First-principles data

When an ordered monolayer of the thiol C2H6S (R-SH → RS* + ½ H2, R = ethyl) on bare Al(111) surface (1-molecule cell, 3.63 molecules/nm²) is calculated with optB88-vdW on rev-vdW-DF2 geometries (remark: this kind of calculation missed its lab check; such changes were mostly too negative; noisy by about 0.05 eV; a thicker slab binds a little more weakly), the work function shift ΔΦ on coating is -0.82 eV.